{"compound": "Ta3Ga2C2", "space_group": "P6_3/mmc", "method": "r2SCAN meta-GGA", "mean surface energy of the equilibrium shape [J/m²]": 1.84, "share of the equilibrium shape on its main form of face [%]": 46, "flatness of the equilibrium shape": 1, "elongation of the equilibrium shape": 1.01, "sphericity of the equilibrium shape": 0.91, "formation energy of a 5 nm particle [eV per atom]": -0.323}
{"compound": "Cs3SeS4", "space_group": "P-1", "method": "r²SCAN+rVV10", "mean surface energy of the equilibrium shape [J/m²]": 0.19, "share of the equilibrium shape on its main form of face [%]": 28, "flatness of the equilibrium shape": 1.2, "elongation of the equilibrium shape": 1.17, "sphericity of the equilibrium shape": 0.87, "formation energy of a 5 nm particle [eV per atom]": -0.860}